Simulation summary

* gaseous ScPhCl2, name: dichloro(phenyl)scandium: ωB97X-D3(BJ) r(Sc-C) (center to ligand) 2.094 angstrom, r(Sc-Cl) (center to ligand) 2.294 angstrom, carbon–scandium–chlorine angle 118 degrees, bond angle ∠(Cl–Sc–Cl) 124 degrees
* reactant complex of the gas-phase ligand exchange ScCp2Cl + AlCl3 → ScCpCl2 + AlCpCl2, singlet: ωB97X-D3(BJ) Sc–C distance (bond broken in the reaction) 2.43 angstrom, Mayer bond order of the Sc–C bond broken in the reaction 2.04, Al–Cl distance (bond broken in the reaction) 2.20 angstrom, Mayer bond order of the Al–Cl bond broken in the reaction 0.78, Sc–Cl separation for the bond created by the reaction 2.61 angstrom, Mayer bond order of the Sc–Cl bond formed in the reaction 0.50